MgZnSe2 (Pna21) by HSE06 → net magnetic moment μ 0.00 μB per atom
AsN2Na (I-42d, no. 122) by r2SCAN → net magnetic moment μ 0.00 μB per atom
BaHfLaO6Y (P2_1, no. 4) by r²SCANh → net magnetic moment μ 0.00 μB per atom
BaCu3NbO5 (P1, no. 1) by r2SCAN → net magnetic moment μ 0.00 μB per atom
CoN2Ti2 (P4/nmm, no. 129) by r2SCAN → net magnetic moment μ 0.00 μB per atom
BiAs (R-3m) by r²SCAN+rVV10 → net magnetic moment μ 0.00 μB per atom
AlNaTe2 (C2, no. 5) by r2SCAN → net magnetic moment μ 0.00 μB per atom
Ca3Se5Si (Pnma, no. 62) by r2SCAN → net magnetic moment μ 0.00 μB per atom